Simulation summary

Crystal  Symmetry  System  Theory  Remark  Result
Al4GaP4As  R3m, No. 160  -  AM05  -  calculated band gap 1.4 eV
CdI2-type PdTe2  -  substitutional bromine on the tellurium site (Br_Te), +0.8% (0001) epitaxial strain, dopant fraction 1/18  PBE  doubtful: it includes the strain energy of another functional's geometry  substitution energy 0.0 eV
NiAs-type SnIr  -  (10-10) surface plane, 3.5 Å thick  PBE  -  work function 4.5 eV
cristobalite-like BAsO4  -  (100) surface plane, 6.9 Å thick  PBE0@PBE  -  calculated smallest direct gap 6.270 eV